| compound | space group | system | theory | remark | result |
|---|---|---|---|---|---|
| reaction Co(iPr-amd)2(g) + 9 H2(g) → Co(s) + 4 HCN(g) + 12 CH4(g) | - | iPr-amd: N,N'-diisopropylacetamidinate | ωB97M(2) with measured sublimation enthalpies | the same calculation in ωB97M-V missed its lab check | reaction enthalpy at 298 K -2.62 eV |
| am-Ga2O3 | - | Ga atom (bonded to 4 O; 2.68 Å from the defect) at interstitial H (charge +1; as a hydroxyl; nearest metals Ga at 2.4 Å, Ga at 2.4 Å, Ga at 2.7 Å, Ga at 2.7 Å and Ga at 2.7 Å) | r2SCAN | such values missed their lab check; a learned potential made the glass | quadrupole coupling C_Q of ⁷¹Ga -11.8 MHz; field-gradient asymmetry η 0.62 |
| low-density non-crystalline SiO2 | - | one HCl molecule, min.-energy site, 1 cell, d(center–nearest atom) = 3.28 Å in pristine glass, min. contact d(H···O) = 2.03 Å | rev-vdW-DF2 on r²SCAN+rVV10 geometries | not checked against measurements; the glass is a bond-switching model | solution energy (from the free gas, negative if bound) -0.37 eV |
| aqueous conversion of [Ga(C2H8N2)(OH)(H2O)3]²⁺ (octahedral, singlet, ligand bound by 2 amine N) to [Ga(C2H9N2)(OH)2(H2O)2]²⁺ (trigonal bipyramidal, singlet, ligand bound by 1 amine N, protonated at amine N) | - | balanced by liquid water; ligand, in any protonation state: ethylenediamine | ωB97M-V/SMD//B3LYP-D4 with no outer waters | not checked against measurements | standard Gibbs energy change at 25 °C 13.8 kJ/mol |
| first intermediate in the aqueous cleavage of the In-O bond of In(OH)2(H2O)-OGa(OH)2(H2O) (a cluster model of an oxide of In, Ga, Zn or Sn, such as IGZO or ITO) by oxalic acid | - | 3 further explicit waters, etchant at 1 mol/L, a path on which the metal first binds the new group; at this point: with the bond whole and a new group other than water on the metal | ωB97M-V/SMD//B3LYP-D4 | - | In-O Wiberg bond order (bond to the leaving group) 0.39; intrinsic atomic orbital charge on the central In 1.65 e; intrinsic atomic orbital charge on the leaving O -0.84 e |
| C | Fd-3m | Y on C's site, charge -1, no free-carrier scattering, 1e20 defects/cm³ | PBEsol (partly with r²SCAN force constants) + T-matrix and Boltzmann transport | the same calculation in r2SCAN missed its lab check on dopants that give free carriers; from a small supercell, whose images affect the defect strongly | mean phonon-defect scattering rate (4 THz) 210 ns⁻¹; mean phonon-defect scattering rate (6 THz) 26 ns⁻¹; mean phonon-defect scattering rate (8 THz) 34 ns⁻¹; mean phonon-defect scattering rate (12 THz) 94 ns⁻¹; mean phonon-defect scattering rate (16 THz) 180 ns⁻¹; mean phonon-defect scattering rate (24 THz) 140 ns⁻¹ |
| W native oxide, modeled as a-WO3 with 4.1 OH/nm² | - | inhibitor layer of pyridine (bound by pyridine + H* → C5H6N*), A = 1.46 nm² per cell | ωB97M-V//r²SCAN+rVV10 | r2SCAN+rVV10 missed its lab check on layers' densities and losses; one more molecule would fit; one patch of a glass that a learned potential made; this layer may not form | reaction energy per added molecule (from 0.7 to 1.4 per nm²) -0.97 eV; reaction energy per added molecule (from 1.4 to 2 per nm²) -0.97 eV |
| surface reaction between Al(CH3)2* and MoCl4* giving Al(CH3)2Cl* and MoCl3* on molybdenum (110) | - | - | r²SCAN+rVV10//rev-vdW-DF2 | this method puts whole depositions too far uphill | reaction energy (each species adsorbed separately) 0.66 eV |